First-principles data

With MACE-MPA-0 (machine-learned potential), we obtain for HfTa₃C₂ (P6₃/mmc) a min. optical phonon freq. at Γ (imag. as negative) of 18.81 cm^-1.